First-principles data

individual titanium atom adsorbed on TiN(111) with a full oxygen adlayer continuing the nitrogen sublattice / r²SCAN+rVV10 (remark: this method missed its lab check on barriers; an idealized termination) / Ea for hopping along the fast-diffusion direction: 1.150 eV
individual Co atom on the (111) surface of Pd / PBEsol (remark: the same calculation in r2SCAN+rVV10 missed its lab check on barriers) / Ea for hopping along the fast-diffusion direction: 0.168 eV
a single Ag adatom on bare β-Mo2N(001) / rev-vdW-DF2 (remark: the same calculation in r2SCAN+rVV10 missed its lab check on barriers) / Ea for hopping along the fast-diffusion direction: 0.799 eV / activation energy for surface diffusion by hopping, second-lowest-barrier direction: 0.889 eV
a single Ir adatom on Cu(100) under 1.5% of biaxial compression / r²SCAN+rVV10 (remark: not checked against measurements) / Ea for hopping along the fast-diffusion direction: 1.069 eV / activation energy for adatom exchange with a surface atom: 0.883 eV